Simulation summary

C substituting for N in willemite-II Si3N4 (I-43d) (1 in 16) was studied in WC, where its total spin magnetic moment of the cell equals 1 μB and its largest on-site spin moment equals 0.365 μB.
A neutral phosphorus-site vacancy (site 2 of 6) in Al₅InP₆ (P3m1) (48-atom supercell) was studied in hybrid DFT (HSE06) (remark: doubtful), where its total spin magnetic moment of the cell equals 0.500 μB and its largest on-site spin moment equals 0.040 μB.
As substituting for Se in LiGaSSe (Pmn21) (25% As) was studied in PBE+D3 (remark: doubtful), where its total spin magnetic moment of the cell equals 0.500 μB and its largest on-site spin moment equals 0.371 μB.
An arsenic-on-sulfur substitution in InS (Pnnm) (doped with 12.5% arsenic) was studied in DFT (PBEsol) (remark: doubtful: the moment doesn't fit the electron count, so bands are partly filled on this k-mesh), where its total spin magnetic moment of the cell equals 0.585 μB and its largest on-site spin moment equals 0.149 μB.
Al substituting for Sn in Mg2SnGeO6 (R3) (1 in 4) was studied in DFT (PBE), where its total spin magnetic moment of the cell equals 1 μB and its largest on-site spin moment equals 0.116 μB.
Within DFT (r2SCAN), H substituting for O in alpha-Al2O3 (R-3c) (1 in 24) is found to have a total spin magnetic moment of the cell of 1 μB and a largest on-site spin moment of 0.052 μB.
Within r2SCAN+rVV10, a lead-on-antimony substitution in half-Heusler CoSbZr (site fraction 1/8) (remark: doubtful: the moment doesn't fit the electron count, so bands are partly filled on this k-mesh) is found to have a total spin magnetic moment of the cell of 0.748 μB and a largest on-site spin moment of 0.092 μB.
A neutral Mg vacancy in Mg2CoO4 (Fd-3m) (28-atom cell) was studied in MS2 (remark: doubtful), where its total spin magnetic moment of the cell equals 2.046 μB and its largest on-site spin moment equals 3.083 μB.
A neutral Ga-on-As antisite in GaAlPAs (Pmm2) (32-atom cell) was studied in DFT-LDA (remark: doubtful), where its total spin magnetic moment of the cell equals 0.101 μB and its largest on-site spin moment equals 0.013 μB.
Within DFT (PBEsol), In substituting for Ba in cubic BaSnO3 (Pm-3m) (1 in 8) (remark: doubtful) is found to have a total spin magnetic moment of the cell of 0.481 μB and a largest on-site spin moment of 0.187 μB.
Within DFT (PBEsol), a neutral silicon-site vacancy in N₂OSi₂ (Cmc2₁) (30-atom supercell) is found to have a total spin magnetic moment of the cell of 4.001 μB and a largest on-site spin moment of 0.613 μB.
Within WC, a nitrogen-on-oxygen substitution (next to 1 Mg and 3 Zn) in ordered Mg₀.₅Zn₀.₅O (P3m1) (8.33% N-doped, under +2.4% (0001) epitaxial strain) is found to have a total spin magnetic moment of the cell of 1 μB and a largest on-site spin moment of 0.618 μB.